Task: estimate the r2SCAN meta-GGA result for an In atom (bonded to 6 O at 2.07 to 2.38 Å) in amorphous indium-gallium oxide (3:1 In:Ga) (defect-free, melt-quenched sample 7) (remark: such values missed their lab check, which had only other elements; a learned potential made the glass).
Answer: ¹¹⁵In quadrupole coupling C_Q (eQV_zz/h) 208 MHz and EFG tensor asymmetry 0.74

Task: estimate the PBE0-D3(BJ)/SMD//B3LYP-D4 result for the SiF3-N(SiH3)2 + HF reaction in water (Si–N bond breaking, silicon nitride cluster model) (extra explicit waters: 2, etchant: 1 M, mechanism: associative) (remark: this method missed its lab check; the change with temperature is unreliable; ωB97M-V's Si-N barriers are far below those from measured etch rates).
Answer: base-10 logarithm of the per-bond Eyring rate in s⁻¹ at 80 °C and an etchant concentration of 1 mol L⁻¹ 6.0

Q: What does DD-PBE0 on HSE06 geometries give for Mn on Si's site in Si2N2O [Cmc21] (charge 0, spin 3/2, about C1 symmetry, nucleus: Mn with 1 O at 1.77 Å and 3 N at 1.81 to 1.84 Å, part of the defect and with the most spin) (remark: not checked against measurements; the sign means little, as η is near 1)?
A: The ⁵⁵Mn quadrupole coupling constant CQ is -75.2 MHz.

Task: estimate the G0W0@ωB97X-D3(BJ)//ωB97X-D3(BJ) result for gaseous BCpCl2 (name: dichloro(cyclopentadienyl)borane).
Answer: binding energy of occupied level 13 counted down from the HOMO, degenerate levels counted once 18.1 eV and binding energy of occupied level 14 counted down from the HOMO, degenerate levels counted once 18.6 eV

Q: What does r2SCAN + T-matrix and Boltzmann transport give for Ni on Hf's site in monoclinic HfO2 [P21/c] (charge -2, 2 unpaired electrons, no free-carrier scattering, 1e20 defects/cm³, averaged over directions) (remark: this method missed its lab check on dopants that give free carriers; the defect's scattering is probably a little low; leaves out scattering by the defect's spin or reorientation; the host's anharmonic force constants fit less well than usual)?
A: The thermal conductivity (lattice part, 200 K) is 16.6 W/mK, the thermal conductivity (lattice part, 400 K) is 8.49 W/mK and the thermal conductivity (lattice part, 600 K) is 5.89 W/mK.

Task: estimate the r2SCAN+rVV10 result for the reaction Ca-O + NH3 → Ca-NH2 + H-O of one molecule with one Ca-O bond in glassy CaMgSi2O6 (representative site with a 2.36 Å Ca–O bond, target Ca bound to 6 O, leaving O bound to 1 Si, 1 Mg and 1 Ca inclined at 104° and 129° to the bond) (remark: barely checked against measurements; a learned potential made the glass; other bonds change too; probably about 0.2 eV too low, to judge by coupled cluster on molecules; the search is unsure in glasses with a metal; includes the molecule's move from another atom, where it may react more easily; the attacked bond doesn't fully break).
Answer: E_act with respect to the molecule's most favorable state next to the bond 2.42 eV

Task: estimate the harmonic transition-state theory on RPBE//rev-vdW-DF2 result for the reaction Ru(dmpd)2* → Ru(dmpd)* + dmpd* on Ru(0001) precovered with 7.5 NH per nm² (1.59 nm² cell, dmpd: 2,4-dimethylpentadienyl) (remark: the layer has a lower arrangement that the search missed; the saddle has no imaginary mode on a rigid slab; the saddle is mainly another motion than the bond's breaking; may be too fast, as any rise to the separated fragments isn't counted).
Answer: log10(reaction probability per collision from the gas) at 300 °C, site blocking by the layer ignored -44.3

Q: What does PBEsol on r2SCAN geometries give for the Zn_Si defect in IrSi [Pnma, no. 62] (Δμi ≤ 0 and vacancy E_f ≥ 0 as the only bounds on the rich limits, no limits from other compounds) (remark: not checked against measurements)?
A: The heat of solution of bulk zinc at the Ir-rich limit is 0.25 eV and the heat of solution of bulk zinc at the Si-rich limit is 1.71 eV.

Q: What does r2SCAN meta-GGA give for an O atom (bonded to 3 Ga and 1 Zn; 2.93 Å from the defect) at an O vacancy holding one H (charge +1; as H on metal; the missing O was bonded to 2 Ga and 1 Zn; nearest metals Ga at 1.8 Å, Ga at 2.7 Å, Zn at 3.0 Å, Zn at 3.5 Å and Ga at 3.6 Å) in amorphous gallium-zinc oxide (1:1 Ga:Zn) (remark: not checked against measurements; a learned potential made the glass; without the cell's charged background, about 0.2 eV higher per unit of positive charge; with the core hole its sign may differ)?
A: The initial-state O 1s core-level binding energy shift relative to the O average in the defect-free film is 1.19 eV and the initial-state O 1s core-level shift (CLS) from the same atom's binding energy in the pristine structure is -0.06 eV.

Q: What does HSE06 (partly with r2SCAN force constants) + T-matrix give for the Ta_Al defect in α-Al2O3 (charge q = 0, 2S = 2) (remark: not checked against measurements; leaves out scattering by the defect's spin or reorientation; the force constants are rough)?
A: The lowest resonant phonon-scattering frequency, sharp or broad, from the scattering phase shifts is 3.7 THz.

Q: What does r2SCAN+rVV10 give for an O vacancy near the interface of orthorhombic Hf0.5Zr0.5O2(100) on amorphous SiO2 (1.8 Å into the amorphous SiO2 from interface 1, total charge 0, reaction: Si-Si + HF → Si-F + H-Si) (remark: one path at one site in one model; an end point may not be fully relaxed; may include a change elsewhere in the stack; not checked against measurements)?
A: The forward reaction barrier is 1.67 eV.

Task: estimate the rev-vdW-DF2 result for an ordered monolayer of the thiol C10H5F17S (R-SH → RS* + H*, R = 1H,1H,2H,2H-perfluorodecyl, H* on a surface anion) on bare tetragonal SrTiO3(001), TiO2-ended (coverage 3.3 molecules nm⁻², 1 per surface cell) (remark: this kind of calculation missed its lab check; such changes were mostly too negative).
Answer: ΔΦ (vacuum level shift, no band bending) 1.19 eV

Q: What does HSE06 hybrid DFT give for the (S_Si + Zn_Si) complex in Si-I (ground-state structure at each charge state q)?
A: The thermodynamic transition level ε(+1/0) relative to the valence band maximum at a hydrostatic volumetric strain of -1.5% is 0.026 eV, the thermodynamic transition level ε(+1/0) relative to the valence band maximum at a hydrostatic volumetric strain of +1.5% is 0.046 eV, the charge transition level ε(+1/0) relative to the VBM at -2% biaxial strain in the (001) plane, most favorable defect orientation is 0.020 eV, the (+1/0) charge transition level above the VBM at -1% strain under uniaxial stress along [110], most favorable defect orientation is 0.018 eV and the (+1/0) charge transition level above the VBM at +1% strain under uniaxial stress along [110], most favorable defect orientation is 0.028 eV.

Q: What does HSE06-D3(BJ) on r2SCAN+rVV10 geometries give for one He atom on free-standing monolayer 1H-WSe2 with one Se vacancy in the upper face (remark: r2SCAN+rVV10 missed its lab check on the few such cases measured)?
A: The signed depth of the upper-side physisorption well (negative if bound) is -0.029 eV.

Q: What does DFT (PBEsol) give for the band of the torsion of OH bonded to Ge (mixed with the torsion of OH bonded to Si; the lower in wavenumber of 2 such; one mode per cell) at the reacting site after the step Ge-O-H* + Hf(NMe2)4 → Ge-O-Hf(NMe2)3* + HNMe2 (earlier: GeCl4 binds at O-H and loses Cl as HCl, then H2O replaces the grafted group's Cl with OH, releasing HCl (three times)) on α-cristobalite SiO2(101) surface with 4.9 single silanol groups per nm² (1.6 nm² supercell) (remark: such values missed their lab check in r2SCAN+rVV10; the product may have lower forms; less sure, as it couples to atoms that were held)?
A: The harmonic vibrational frequency is 631 cm-1.

Q: What does r2SCAN+rVV10 with HSE06 band edges give for the Ag_Al defect in AlSb [F-43m, no. 216] (remark: spin-orbit coupling matters here, and is left out; less sure for a partly filled d or f shell; a charge may not be stable)?
A: The E(0/1−) - E_VBM is 0.52 eV, the E_CBM - E(0/1−) is 1.23 eV, the E(1−/2−) - E_VBM is 0.67 eV and the E_CBM - E(1−/2−) is 1.08 eV.